First-principles data

Q: What does vdW-DF2 give for Fe(acac)3 adsorbate on a clean Cu(111) slab (coverage 0.67 per nm², intact) (remark: partly dissociated, with a bond stretched by over 18%)?
A: The shortest adsorbate–surface O–Cu distance is 2.08 angstrom.

Task: estimate the r2SCAN+rVV10 result for SiMe3(OEt) adsorbed on bare Cu2O(111) (coverage 0.81 per nm², intact).
Answer: shortest adsorbate–surface O–Cu distance 1.96 angstrom, largest Δr(Si–O) upon adsorption 0.059 angstrom, largest Δr(C–O) upon adsorption 0.043 angstrom and largest Δr(Si–C) upon adsorption -0.014 angstrom